First-principles data

| Crystal | Functional | Remark | Result |
|---|---|---|---|
| Ir(CH2CHCH)(CO)3/Ir(211) | rev-vdW-DF2 | some starts fell apart, so it may be short-lived | minimum Ir-Ir bond length between adsorbate and surface 2.75 Å; d_min(C–Ir), adsorbate C to surface Ir 1.95 Å; largest Ir-C bond length inside the adsorbate 2.18 Å; longest C–C bond in the adsorbed species 1.46 Å; largest C-O bond length inside the adsorbate 1.19 Å |
| IrF4 on Al/Ir-terminated IrAl(110) | rev-vdW-DF2 | - | minimum Ir-Ir bond length between adsorbate and surface 2.50 Å; d_min(F–Al), adsorbate F to surface Al 1.87 Å; adsorbate Ir–F bond length 2.06 Å |